According to DD-PBE0 on HSE06 geometries, an Au interstitial (Au_i) in hexagonal GaN (charge +2, spin 1/2, about Cs symmetry, nucleus: Ga with 4 N at 1.88 to 2.22 Å, 1 Au at 2.33 Å and 3 Ga at 2.57 to 2.73 Å, part of the defect, 3.54 Å from the atom with the most spin) has a nuclear quadrupole coupling constant (NQCC) of gallium-69 of -50.1 MHz and an atomic spin population (Voronoi partitioning) of -0.001 electrons.